Simulation summary

1. Fe8 Pt1(101) slab (I4/mmm, no. 139): r2SCAN electron work function 4.06 eV
2. Ge2 Ni2 U1(105) slab (I4/mmm, no. 139): r2SCAN electron work function 3.82 eV
3. B20 FeGe (P213), (201) surface: r2SCAN electron work function 4.68 eV
4. Cu1 La1 Ni1 Si2(112) slab (I-4m2, no. 119), treated as non-magnetic: r2SCAN electron work function 3.90 eV
5. DyS (Fm-3m), (100) surface: r2SCAN electron work function 2.28 eV
6. Hf3 O1 Sc1(111) slab (Pm-3m, no. 221): r2SCAN electron work function 4.13 eV
7. In3 Ir2 Sc3(10-10) slab (P-62m, no. 189): r2SCAN+rVV10 electron work function 3.98 eV
8. Al1 B2 Ir5 Sc2(101) slab (P4/mbm, no. 127): r2SCAN electron work function 3.91 eV
9. C15 ZrFe2 (Fd-3m), (311) surface: r2SCAN electron work function 3.86 eV
10. Mo1 V7(10-11) slab (R-3m, no. 166): r2SCAN electron work function 3.65 eV
11. Rh1 Si1 Ti1(102) slab (Pnma, no. 62): r2SCAN electron work function 4.03 eV
12. Ti4Ge3Si (P21/m), (100) surface: PBEsol electron work function 4.09 eV
13. Ba1 In1(211) slab (Pm-3m, no. 221): r2SCAN electron work function 2.81 eV
14. Zr3Ge (P42/n), (201) surface: r2SCAN electron work function 3.47 eV
15. Cu13 Si2(113) slab (P-1, no. 2): r2SCAN electron work function 4.88 eV
16. Au3 Cu1(110) slab (Pm-3m, no. 221): r2SCAN electron work function 4.91 eV
17. Al3 Pd1(001) slab (P2<sub>1</sub>/m, no. 11): r2SCAN electron work function 4.50 eV
18. Cu1 Ni1 Sc1(130) slab (Cmcm, no. 63), treated as non-magnetic: r2SCAN electron work function 3.82 eV
19. Ni2 Pd1(103) slab (I4/mmm, no. 139): r2SCAN electron work function 4.76 eV
20. Ge1 Hf1 Pd1(210) slab (P2<sub>1</sub>/m, no. 11): r2SCAN electron work function 4.43 eV
21. HfGe<sub>2</sub> (hafnium digermanide) (Cmcm, no. 63), (010) surface plane: r2SCAN electron work function 4.28 eV
22. Ta4CoBe (I422), (112) surface, no spin: r2SCAN electron work function 4.16 eV
23. Cu7Au (Fm-3m), (110) surface: r2SCAN+rVV10 electron work function 4.66 eV
24. Gd1 Pt2 Zn3(21-31) slab (P6/mmm, no. 191): r2SCAN electron work function 4.07 eV